At the ωB97M-V//r²SCAN+rVV10 level, tricarbonyl(2,3-dimethylbutadiene)ruthenium adsorbed on a full inhibitor layer of bis(dimethylamino)dimethylsilane (bound by SiMe2(NMe2)2 + H* → SiC4H12N* + C2H7N; 2.1 per nm²), less one molecule per cell, on a-SiO₂ slab with 4.1 surface OH per nm² (in-plane cell area 1.45 nm²) (remark: not checked against measurements; one patch of a glass that a learned potential made; the reference layer relaxed to a lower form; the slab has a lower form) shows an E_ads of the molecule (negative = bound) of -0.76 eV.